Simulation summary

Mg4Rh2PtAu (space group R-3m), -1% biaxial strain in the (0001) plane by PET-OMAD-S (machine-learned potential) → total energy per atom referenced to zero strain 2.470 meV per atom, average in-plane stress (σ_xx + σ_yy)/2 (tensile > 0) -2.650 GPa
YCu2Sn2 (space group P4/nmm), +2% biaxial strain parallel to (001), zero out-of-plane strain by HSE06 → total energy per atom referenced to zero strain 9.173 meV per atom, average in-plane stress (σ_xx + σ_yy)/2 (tensile > 0) 3.393 GPa